{"compound": "CsSnBr3", "space_group": "P4/mbm", "method": "r2SCAN+rVV10", "electron mass (in the ab plane) [m_e]": 0.95, "electron mass (along c) [m_e]": 0.068}
{"compound": "Cl₈Cs₄K₃Rb", "space_group": "R3̄m, no. 166", "method": "r2SCAN+rVV10", "electron mass (in the ab plane) [m_e]": 0.43, "electron mass (along c) [m_e]": 0.46}
{"compound": "LaN₃O₃SrTa₂", "space_group": "P1, no. 1", "method": "r2SCAN", "electron mass (at 20° from [110]) [m_e]": 0.35, "electron mass (at 20° from [1−10]) [m_e]": 0.52, "electron mass (normal to the ab plane) [m_e]": 10}
{"compound": "CoMgMn₃O₈", "space_group": "R3̄m, no. 166", "method": "r2SCAN+U", "electron mass (in the ab plane) [m_e]": 1.7, "electron mass (along c) [m_e]": 1.9}
{"compound": "AsAtCa₂", "space_group": "R3̄m, no. 166", "method": "r2SCAN+rVV10", "electron mass (in the ab plane) [m_e]": 0.45, "electron mass (along c) [m_e]": 0.52}
{"compound": "LaO₈Rb₃Sb₂", "space_group": "P3̄m1, no. 164", "method": "r2SCAN", "electron mass (in the ab plane) [m_e]": 0.60, "electron mass (along c) [m_e]": 0.51}
{"compound": "double perovskite IrLa₂NaO₆", "method": "r2SCAN", "electron mass (at 18° from c) [m_e]": 8.1, "electron mass (at 18° from the normal to the bc plane) [m_e]": 12}
{"compound": "CuMgO2", "space_group": "P21/m", "method": "r2SCAN", "electron mass (along b) [m_e]": 0.85}